Calculated properties

## monoclinic Sr2ScNbO6 in #12, electrons as charge carriers
r2SCAN + spin-orbit coupling results
max. power factor/τ (Seebeck magnitude ≥ 100 μV/K, T = 300 K): 24 ×10¹⁰ W/(m K² s)